Calculated properties

formula  case  functional  remark  most stable charge state over the full Si bandgap [e]
Ge on Si's site near the interface of SiO2 on Si(001) (model 3)  1.6 Å deep in the a-SiO2 layer measured from interface 2, bonded to 4 O  r2SCAN  one site in one model; shallow levels aren't counted  0.00
O vacancy near the interface of a HfO2 and SiO2 bilayer on Si(001), HfO2 outermost  0.1 Å deep in a-SiO2 from interface 1 (top (001) surface of Si)  HSE06  one site in one model; shallow levels aren't counted  0.00